Computed values

DD-PBE0 gives V_O in a-In-Ga-Zn-O (In:Ga:Zn = 1:3:6) (154-atom sample no. 4, Fermi level at the conduction band minimum, against ½O2) (remark: a learned potential made the glass; not checked against measurements) a formation energy at the most stable site (charge 0) of 2.65 eV.

CCSD(T)//ωB97X-D3(BJ) gives gaseous ReMe4 (name: tetramethylrhenium) (remark: not checked against measurements) an adiabatic ionization energy of 6.22 eV, a vertical electron affinity of 0.54 eV, an adiabatic electron affinity of 0.88 eV and an anion vertical detachment energy of 0.98 eV.

HSE06 on r²SCAN geometries gives an O atom (bonded to 2 In and 1 Ga; 2.12 Å from the defect) at an O vacancy (charge +2; the missing O was bonded to 1 In and 2 Ga; nearest metals In at 2.2 Å, Ga at 2.2 Å, Ga at 2.3 Å, In at 3.4 Å and Zn at 3.4 Å) in non-crystalline In–Ga–Zn oxide with [In]:[Ga]:[Zn] = 2:3:1 (remark: such values missed their lab check; a learned potential made the glass) a quadrupole coupling C_Q of ¹⁷O of 5.98 MHz.

LDA on r²SCAN+rVV10 geometries gives an unsupported (101) nanosheet comprising 8 cationic layers of orthorhombic Pca21-HfO2 (polar axis c, at -3% biaxial strain, bare, faces named by its polarization as cut) (remark: not checked against measurements) an energy of the equally strained crystal that it was cut from relative to the bulk monoclinic (P21/c) phase without strain of 91.5 meV per cation.

a mean-field microkinetic model on r²SCAN+rVV10//rev-vdW-DF2 (worse than guessing on published processes) predicts that AB-type thermal ALD of Mo on the Mo(110) surface (A = MoO2(acac)2, B = O3) (doses: 10 Pa for 2 s then 100 Pa for 10 s, with 5 s purges, acac: acetylacetonate) (remark: this model missed its lab check; the model has no sink for the precursor's carbon, so any that stays limits growth; saturation is unsure, as dense layers rebuild the surface; no growth of Mo, with solid MoO2 favoured; that may be false, as this functional puts deposition too far uphill) has a net Mo growth per cycle (200 °C) of 0.00 atoms/nm² and a net Mo growth per cycle (400 °C) of 0.00 atoms/nm².

ωB97M-V//ωB97X-D3(BJ) predicts that the gas-phase dissociative electron attachment e⁻ + ZrCp(NMe2)2 → Zr(NMe2)2⁻ + Cp (remark: not checked against measurements) has a thermochemical threshold energy at 0 K of 4.14 eV.

r2SCAN gives an O vacancy near the interface of amorphous HfO2 on amorphous InGaZnO4 (0.0 Å into the amorphous HfO2 from interface 1, total charge +1, reaction: H in the O vacancy → the vacancy + H on a nearby anion) (remark: one path at one site in one model; an end point may not be fully relaxed; may include a change elsewhere in the stack; more than one step, with one saddle converged; the path dips below its start; not checked against measurements) a forward barrier of 1.27 eV.

transition-state theory on r²SCAN+rVV10 gives the reaction aniline → NHPh* + H* (by N-H scission) on bare Ir(111) (1.02 nm² cell, gas at 10 Pa) (remark: this method missed its lab check on sticking probabilities; assumes that the H is carried off) a log10 of the net rate per site in s⁻¹, ignoring competing reactions (150 °C) of 2.9, a log10 of the net rate per site in s⁻¹, ignoring competing reactions (250 °C) of 4.3, a log10 of the net rate per site in s⁻¹, ignoring competing reactions (350 °C) of 4.3 and a log10 of the net rate per site in s⁻¹, ignoring competing reactions (450 °C) of 4.3.

r²SCAN with HSE06 band edges gives Zr on Ga's site in CuAu-ordered GaAlAs2 [P-4m2] (an ordered alloy, in the growth that favours it most, with chemical potentials relative to the elements of -1.85 eV for Zr and -0.08 eV for Ga) (remark: not checked against measurements) a formation energy with Fermi level at valence band top (charge +1) of 1.28 eV, a formation energy with Fermi level at valence band top (charge 0) of 2.51 eV, a formation energy with Fermi level at valence band top (charge -1) of 4.47 eV, a formation energy with Fermi level at valence band top (charge -2) of 6.67 eV and a formation energy with Fermi level in mid gap of 2.20 eV.

binary-encounter-Bethe (BEB) theory on Hartree-Fock orbitals with an ωB97M-V threshold gives gaseous GeHBr (name: bromogermylene) (remark: not checked against measurements) an electron-impact ionization rate coefficient (Maxwellian electrons, kT = 2 eV) of 3.9e-16 m³/s, an electron-impact ionization rate coefficient (Maxwellian electrons, kT = 3 eV) of 2.9e-15 m³/s, an electron-impact ionization rate coefficient (Maxwellian electrons, kT = 5 eV) of 1.7e-14 m³/s and an electron-impact ionization rate coefficient (Maxwellian electrons, kT = 10 eV) of 7.3e-14 m³/s.

HSE06 on r²SCAN geometries predicts that a Zn atom (bonded to 4 O; 3.54 Å from the defect) at interstitial H (charge +1; as a hydroxyl; nearest metals Zn at 2.6 Å, In at 2.7 Å, Zn at 2.8 Å, In at 2.9 Å and In at 3.2 Å) in amorphous In-Zn oxide (In:Zn = 5:1) (remark: such values missed their lab check; a learned potential made the glass; the sign means little, as η is near 1) has a quadrupole coupling C_Q of ⁶⁷Zn of 10.5 MHz.

transition-state theory on HSE06-D3(BJ)//r²SCAN+rVV10 with a CCSD(T) cluster correction gives the etch step (*C)3SiH + HCl(g) → (*C)3SiCl + H2(g) (HCl replacing H) on SiC (4H polytype, (0001) surface, each top Si singly H-terminated) (0.98 nm² cell) (remark: r2SCAN+rVV10 missed its lab check on barriers; on the hexagonally stacked one of this polytype's two terraces) a log10 of the rate of crossing the barrier in s⁻¹ (from the gas at 1 Torr, per free site, 25 °C) of -28.2, a log10 of the rate of crossing the barrier in s⁻¹ (from the gas at 1 Torr, per free site, 250 °C) of -14.8, a log10 of the rate of crossing the barrier in s⁻¹ (from the gas at 1 Torr, per free site, 600 °C) of -7.6 and a log10 of the rate constant of crossing the barrier in s⁻¹ (from the adsorbed state, 25 °C) of -21.4.

rev-vdW-DF2 gives solid Ga2(C5H8N3)2(Me)4 (C5H8N3 has SMILES C1CN2CC[N-]C2=N1) (molecular crystal, space group P-1, 2 formula units per primitive cell, hypothetical packing copied from the Al analogue, an ordered model of a disordered crystal) a density of 1.602 g/cm³.

HSE06 ΔSCF on r²SCAN+rVV10 geometries predicts that an O atom (in O3Ru; bonded to Ru, and to Si of the surface) of reacted RuO4 (split into O2Ru (on Si) and 2 × O (on Si)) on Si(100)-(2×1) with two H atoms per dimer, one at each end (coverage 0.85 per nm²) (remark: not checked against measurements; other products may be lower) has a core-level O 1s binding-energy shift (relative to O bonded to Ru in gaseous RuO4) of -5.07 eV.

PBEsol + Boltzmann transport with a constant mean free path gives NaCu4Sb2 [#166] (r2SCAN structure) (remark: the same calculation in r2SCAN missed its lab check; the mean Hall coefficient's sign depends on the scattering that is assumed; so anisotropic that a polycrystal's value can lie far from the mean; numerically unsure, as it hardly conducts in one direction) an ordinary weak-field Hall coefficient at 295 K (negative if electron-like) (field along a) of 16.5 ×10⁻¹⁰ m³/C, an ordinary weak-field Hall coefficient at 295 K (negative if electron-like) (field along c) of 3.98 ×10⁻¹⁰ m³/C and an ordinary weak-field Hall coefficient at 295 K (negative if electron-like) (averaged over directions) of 12.3 ×10⁻¹⁰ m³/C.

r2SCAN predicts that an H atom (neighbours In at 1.87 Å (which has 5 O), In at 1.91 Å (5 O); nearest O at 2.65 and 2.77 Å) at interstitial H (charge -1; as H on metal; nearest metals In at 1.9 Å, In at 1.9 Å, Zn at 3.5 Å, Zn at 3.5 Å and In at 3.6 Å) in non-crystalline In–Ga–Zn oxide with [In]:[Ga]:[Zn] = 4:2:3 (remark: such values missed their lab check, which had only other elements; a learned potential made the glass; usually not the lowest form at this charge; includes a lasting rearrangement of the glass) has a quadrupole coupling C_Q of ²H of 0.068 MHz and a field-gradient asymmetry η of 0.12.